Within HSE06 on r2SCAN geometries, an O atom (neighbours Ga at 1.86 Å (which has 4 O), Ga at 1.91 Å (3 O), Zn at 1.92 Å (4 O); 3.08 Å from the defect) at an O vacancy holding one H (charge 0; as H on metal; the missing O was bonded to 1 Ga and 3 Zn; nearest metals Ga at 1.8 Å, Zn at 1.9 Å, Zn at 2.4 Å, Zn at 2.7 Å and Ga at 2.9 Å) in amorphous In-Ga-Zn-O (In:Ga:Zn = 1:3:6) (remark: a learned potential made the glass; it may ionize in a larger cell; this form is never the stable one in HSE06) is found to have a net s spin on the atom (in its PAW sphere) of 0.014 electrons and a net p spin on the atom (in its PAW sphere) of 0.064 electrons.
Within PBEsol, the perovskite phase of BaTiO3 ((001) film at +2% biaxial strain, space group Amm2) (remark: not checked against measurements) is found to have a strain energy relative to the stress-free cell of 17.3 meV per formula unit and a mean in-plane stress (positive if tensile) of 2.4 GPa.
Ru on Zr's site in monoclinic ZrO2 (space group P21/c) (net spin 1 μB at charge -1 and 0 μB at charge -2) was studied in HSE06 (remark: such energies were too low in their lab check), where its vertical emission energy if radiative (electron capture at charge -1) equals 0.43 eV and its vertical photoionization energy (electron release from charge -2) equals 2.23 eV.
B4 Al0.83Sc0.17N with 4.17% cation deficiency and 4.17% nitrogen deficiency in the form of charge-compensating vacancies (fully relaxed, single Al38Sc8N46 SQS) was studied in PBEsol, where its lattice constant a equals 3.211 Å and its lattice constant c equals 4.947 Å.